First-principles data

When Ge$_{7}$Si (Cmm2) ((001) in-plane biaxial strain of +2%, no out-of-plane cell relaxation) is calculated with Tersoff (force field), the energy relative to the unstrained cell is 10.57 meV/atom and the mean in-plane stress, positive in tension is 3.609 GPa. When Hf$_{2}$O$_{8}$SiZr (I$\bar{4}$m2) ((001) in-plane biaxial strain of +1.5%) is calculated with PET-OMat-S (machine-learned potential), the energy relative to the unstrained cell is 5.530 meV/atom and the mean in-plane stress, positive in tension is 4.759 GPa. When TiVC2 (R-3m) (+3.38% shear strain between [1-100] and [0001]) is calculated with PET-OMAD-S (machine-learned potential), the energy relative to the unstrained cell is 6.557 meV/atom and the shear stress is 6.881 GPa. When InGa3O6 (Cm) (+4.5% biaxial strain in the (001) plane, other dimensions held) is calculated with PBE, the energy relative to the unstrained cell is 43.97 meV/atom and the mean in-plane stress, positive in tension is 12.18 GPa. When wurtzite InN (P6$_{3}$mc) (strained +0.75% in shear between [11$\bar{2}$0] and [0001]) is calculated with PET-OMAD-S (machine-learned potential), the energy relative to the unstrained cell is 0.123 meV/atom and the shear stress is 0.332 GPa. When Cu$_{2}$GaInO$_{4}$ (C2/m) ([001] axis strained uniaxially by +2%) is calculated with PET-OMAD-S (machine-learned potential), the energy relative to the unstrained cell is 2.438 meV/atom and the uniaxial stress, positive in tension is 3.110 GPa. We ran PET-OMat-S (machine-learned potential) on GeSi$_{7}$ (R3m) ((0001) in-plane biaxial strain of -1.6%) and found that its energy relative to the unstrained cell is 6.770 meV/atom and its mean in-plane stress, positive in tension is -3.357 GPa. We ran GFN1-xTB (tight binding) on S$_{3}$W (Pm$\bar{3}$m) ((111) in-plane biaxial strain of +2.4%, no out-of-plane cell relaxation) and found that its energy relative to the unstrained cell is 20.05 meV/atom and its mean in-plane stress, positive in tension is 4.907 GPa.